- HfO2 (polar orthorhombic Pca2₁) doped with Ba on 6.25% of the cation sublattice and charge-balanced by vacancies on 3.12% of O sites, film orientation (111), 0% biaxial strain, Hf30Ba2O62 simulation cell, one quasi-random structure: r2SCAN meta-GGA (remark: not checked against measurements) tr(ε^S)/3 (static, relative) 22.5, εzz^S (static, z along the film normal) 23.3, mean electronic dielectric constant 4.65, static dielectric tensor component ε11 at fixed strain, with 1 along the long axis a 20.8, static relative permittivity εr along the b axis at constant strain 22.6, κ along the polar axis c (static, fixed strain) 24.0
- rutile GeO2, Ag dopant on a Ge site (Ag_{Ge}), overall spin moment 2 μB when the defect charge is -1, 1 μB when it is -2: r2SCAN meta-GGA (remark: such energies were too low in their lab check) Franck-Condon photoionization energy for electron release from charge -2 0.89 eV, vertical emission energy for radiative hole capture at charge state -2 1.62 eV
- cubic Y2O3, Zr–vacancy defect pair (Zr_{Y}–V_{Y}), charge -2, on the Y site with 6 O at 2.28 Å and the Y site with 6 O at 2.25 to 2.33 Å, atom: O with 1 Zr at 2.08 Å and 2 Y at 2.18 to 2.19 Å, 2.1 Å from the defect: r2SCAN ΔSCF (remark: such values missed their lab check) O 1s BE shift vs. pristine crystal -0.78 eV, initial-state term of ΔEB(O 1s) (defective minus perfect crystal) -0.72 eV, screening contribution to the O 1s binding-energy shift with respect to the pristine crystal -0.06 eV
- the aqueous half-reaction [WO2F2(OH)(H2O)]⁻ + e⁻ ⇌ [WOF2(OH)3]²⁻: r2SCAN-D4/SMD//B3LYP-D4 with 12 explicit outer waters (remark: the method's mean absolute error on like measurements is 0.30 V) standard redox potential (vs. SHE) -1.04 V
- H-occupied O vacancy in amorphous In-Si oxide with In:Si = 5:1: HISS (remark: a learned potential made the glass; not checked against measurements) std. dev. of ΔEr per H over sites, vacancy filled from H2 gas, charge 0 when empty and +1 when filled, Fermi level at the conduction band minimum 0.57 eV, std. dev. of ΔEr per H over sites, vacancy filled from H2 gas, charge +2 when empty and +1 when filled, Fermi level at the conduction band minimum 0.62 eV
- an extra Y atom in amorphous SiO2 with one OH group to six Si, charge 0, mean over cells' lowest sites: r2SCAN meta-GGA (remark: the glass is a bond-switching model) atoms-in-molecules (AIM) charge on Y 2.03 e, total magnetization 1 Bohr magnetons
- O vacancy with added F near the Al2O3/Ga-terminated GaAs(001) interface, 0.1 Å into the amorphous Al2O3 from interface 1, the upper cation-terminated (001) face of GaAs against Al2O3: r2SCAN meta-GGA (remark: one site in one model; includes a wider rearrangement of the stack; not checked against measurements) energy required to remove the F atom to a free neutral atom at fixed defect charge +1 5.58 eV, energy required to remove the F atom to a free neutral atom at fixed defect charge 0 4.88 eV
- CHCHC* on O-precovered Ir(211), 5.5 O nm⁻², A = 1.09 nm²: rev-vdW-DF2 Bader charge on the adsorbate (net) -0.36 e, adsorbate-induced work function change -0.31 eV, highest-frequency harmonic mode of the adsorbate 3052 cm⁻¹
- amorphous Ga2O3, O atom (bonded to 3 Ga; 2.98 Å from the defect) at an O vacancy holding one H (charge -1; as H on metal; the missing O was bonded to 3 Ga; nearest metals Ga at 1.4 Å, Ga at 1.7 Å, Ga at 2.1 Å, Ga at 3.1 Å and Ga at 3.5 Å): r2SCAN meta-GGA (remark: not checked against measurements; a learned potential made the glass; metals trap two of the electrons; without the cell's charged background, about 0.2 eV higher per unit of positive charge; with the core hole its sign may differ) initial-state ΔBE(O 1s) vs. the O mean in the defect-free film -0.33 eV, initial-state contribution to the O 1s binding energy shift, referenced to the same atom with no defect present -0.04 eV
- gaseous Ru(allyl)2, name: bis(allyl)ruthenium: G0W0@ωB97X-D3(BJ)//ωB97X-D3(BJ) (remark: not checked against measurements; a ground state's spin is unsure) negative of the energy of occupied level 1 relative to vacuum, counted from the highest, degenerate levels grouped 7.1 eV, negative of the energy of occupied level 2 relative to vacuum, counted from the highest, degenerate levels grouped 7.6 eV, negative of the energy of occupied level 3 relative to vacuum, counted from the highest, degenerate levels grouped 7.8 eV, negative of the energy of occupied level 4 relative to vacuum, counted from the highest, degenerate levels grouped 8.8 eV, negative of the energy of occupied level 5 relative to vacuum, counted from the highest, degenerate levels grouped 9.6 eV, negative of the energy of occupied level 6 relative to vacuum, counted from the highest, degenerate levels grouped 10.5 eV
- α-cristobalite SiO2(101) with 4.9 single silanols per nm², band of the torsion of OH bonded to Si (mixed with the bend of OH bonded to Al; one mode per cell) at the reacting site before the step Al-O-H* + Hf(NMe2)4 → Al-O-Hf(NMe2)3* + HNMe2 (earlier: AlMe3 monomer binds at O-H and loses Me as CH4, then H2O replaces the grafted group's Me with OH, releasing CH4 (twice)), 1.6 nm² cell: DFT (PBEsol) (remark: such values missed their lab check in r2SCAN+rVV10) wave number (harmonic) 962 cm⁻¹
- amorphous In-Ga oxide (In:Ga = 1:2), nearest metal to an H on metal at an O vacancy holding two H (charge +2): HSE06 ΔSCF on r2SCAN geometries (remark: not checked against measurements; a learned potential made the glass; without the cell's charged background, about 0.2 eV higher per unit of positive charge; some sites aren't minima in HSE06; some sites include a lasting rearrangement of the glass) avg. ΔBE(Ga 2p) (8 Ga sites, vs. mean Ga BE of the defect-free film) 0.20 eV, Ga 2p BE shift vs. the defect-free film's Ga mean (lowest of 8 Ga sites) -0.07 eV, shift in Ga 2p core-electron binding energy (ΔCEBE) from the Ga average of the film without defects, maximum of 8 gallium sites 0.58 eV, Ga 2p XPS binding energy shift from the gallium average of the defect-free film, mean of the 4 sites coordinated to 3 O and 1 H 0.20 eV, Ga 2p XPS binding energy shift from the gallium average of the defect-free film, mean of the 4 sites coordinated to 4 O and 1 H 0.20 eV
- diffusion of the interstitial N along the coincidence interface of Al-terminated θ-CuAl2(001) with N-terminated WC-type TaN(0001), 3:15 lattice match, 15° rotation, strains of 0.1% and -3.7% in TaN: DFT (PBEsol) (remark: the same calculation in r2SCAN missed its lab check; an idealized interface; some host atoms leave their sites in the lowest form) migration energy barrier in the [010] direction 1.64 eV, migration energy barrier in the [-100] direction 1.64 eV, migration barrier along the easiest direction, referenced to bulk 0.09 eV, migration barrier in the easiest direction minus the bulk's, plus the segregation energy -0.15 eV
- (110)-oriented CuCl surface, ligand transfer Cl* + Hhfac → hfac* + HCl, which hands hfac to a top Cu atom (originally bonded to 3 Cl), cell area 1.60 nm²: r2SCAN+rVV10 (remark: not checked against measurements; the product has a lower form; the whole slab distorted, so it may not be the real surface) energy of reaction between the separated reactants and the separated products 1.03 eV
- decomposition of Ti(CH3)Cl3* into Ti(CH2)Cl3* and H* over Si-terminated C54 TiSi2(111) with CH3 preadsorbed at 8.8 × 10¹⁴ cm⁻², A = 1.36 nm²: harmonic transition-state theory on optB88-vdW//rev-vdW-DF2 (remark: the same calculation in rev-vdW-DF2 missed its lab check on clean surfaces' barriers; the surface itself rearranges; the layer rearranges into a higher form than its reference, and a lower one may exist; may include a further rebuilding of the surface; may be too fast, as any rise to the separated fragments isn't counted) log10(sr) at 300 °C, with sr the reactive sticking coefficient without blocking by the layer -20.5
- Si(100)-(2×1), with one F on each dimer atom, surface Si atom (bonded to F and 3 Si, and to N of the adsorbate; 1.2 Å below the adsorbate-free surface's top heavy atom) beside intact adsorbed Ti(NMe2)4, coverage 0.85 per nm²: PBEsol ΔSCF on r2SCAN+rVV10 geometries (remark: its lab check passed, but had no case like this; partly dissociated, with a bond stretched by over 18%; at best metastable, as a reacted form is lower) BE(Si 2p3/2) relative to E_vac of the surface prior to adsorption (single-line experimental calibration) 106.68 eV, Si 2p3/2 chemical shift referenced to the substrate's own Si 2p3/2 line 1.05 eV